Computed values

compound  space group  system  functional  remark  result
Cu₂CdSnSe₂S₂  C2  Hᵢ, Δμ at the growth limit of lowest defect ΔHf  r²SCAN with HSE06 band edges  -  energy of formation for net charge +1 with the electron chemical potential at the VBM 0.89 eV; energy of formation for net charge 0 with the electron chemical potential at the VBM 1.74 eV; energy of formation for net charge -1 with the electron chemical potential at the VBM 2.79 eV
Cu₂Ga₂TeS₃  C2  S_Te, Δμ at the growth limit of lowest defect ΔHf  r²SCAN with HSE06 band edges  Its formation energy is below zero at every Fermi level, so either the crystal takes up this defect in bulk, or a competing phase that would limit it isn't listed  energy of formation for net charge 0 with the electron chemical potential at the VBM -0.14 eV; energy of formation for net charge -1 with the electron chemical potential at the VBM 2.16 eV; energy of formation for net charge -2 with the electron chemical potential at the VBM 4.17 eV
Zn8Se7S  F-43m  Se on Zn's site, site 16e at 0.62 0.62 0.62, in the growth that favours it most  r²SCAN with HSE06 band edges  further charges may be stable  energy of formation for net charge +2 with the electron chemical potential at the VBM 1.12 eV; energy of formation for net charge +1 with the electron chemical potential at the VBM 1.19 eV; energy of formation for net charge 0 with the electron chemical potential at the VBM 1.67 eV; energy of formation for net charge -1 with the electron chemical potential at the VBM 3.56 eV; energy of formation for net charge -2 with the electron chemical potential at the VBM 5.34 eV
β-silicon triboride  -  P_Si, Wyckoff position 8i (0.23, 0.25, 0.56), at the chemical potential limit that most favours the defect  r²SCAN with HSE06 band edges  further charges may be stable  energy of formation for net charge +1 with the electron chemical potential at the VBM 0.15 eV; energy of formation for net charge 0 with the electron chemical potential at the VBM 1.74 eV
BiCdS₂Br  C2/m  Li_Cd, 2c site at fractional coordinates (0, 0, 0.5), growth optimized for forming this defect  r²SCAN with HSE06 band edges  further charges may be stable  energy of formation for net charge -1 with the electron chemical potential at the VBM 1.64 eV
stannite-type copper zinc germanium selenide  -  praseodymium replacing copper, at the defect's most favorable μ limit  r²SCAN with HSE06 band edges  further charges may be stable  energy of formation for net charge +2 with the electron chemical potential at the VBM 2.11 eV; energy of formation for net charge +1 with the electron chemical potential at the VBM 2.82 eV; energy of formation for net charge 0 with the electron chemical potential at the VBM 3.46 eV
cubic zirconium oxysulfide  -  Al_Zr, Δμ at the growth limit of lowest defect ΔHf  r²SCAN with HSE06 band edges  further charges may be stable  energy of formation for net charge +1 with the electron chemical potential at the VBM 3.81 eV; energy of formation for net charge 0 with the electron chemical potential at the VBM 3.00 eV; energy of formation for net charge -1 with the electron chemical potential at the VBM 3.74 eV
NaCuTiS₃  Pnma  Mg_Na, Δμ at the growth limit of lowest defect ΔHf  r²SCAN with HSE06 band edges  further charges may be stable  energy of formation for net charge +1 with the electron chemical potential at the VBM 0.10 eV